{"compound": "2H-WSe2", "space_group": "P63/mmc", "system": "Re on W's site, 2H polytype, at the measured lattice, charge +1, atom: Se with 1 Re at 2.51 Å and 2 W at 2.52 Å, 2.5 Å from the defect", "method": "r2SCAN ΔSCF", "remark": "such values missed their lab check, which had only other elements", "Se 3d core-level binding energy shift from the defect-free crystal [eV]": 0.58, "Se 3d initial-state CLS vs. defect-free bulk [eV]": 0.62, "final-state term of the Se 3d CLS (referenced to the defect-free bulk) [eV]": -0.04}